At the r2SCAN ΔSCF level, a substitutional carbon impurity at the oxygen site complexed with potassium at an interstitial site in low quartz (SiO2) (charge -1, atom: K with 8 O at 2.49 to 3.01 Å and 1 Si at 3.00 Å, part of the defect) (remark: such values missed their lab check, which had only other elements) shows a K 2p core-level shift with respect to the potassium interstitial in the +1 charge state of -1.31 eV, an initial-state component of the K 2p XPS chemical shift, referenced to the potassium interstitial in the +1 charge state of -1.45 eV and a core-hole screening contribution to the K 2p binding-energy shift with respect to the potassium interstitial with charge +1 of 0.14 eV.